DFT results

1. cubic Hf3SiO8 in #215, Sb-on-Si substitution, substituted fraction x = 1/4: r2SCAN+D3(BJ) net spin moment of the cell 1 μB, largest spin moment on one atom 0.204 μB
2. monoclinic TaW2S4Se2 in #8, two-dimensional crystal, 1-layer: HISS (remark: doubtful) work function 5.68 eV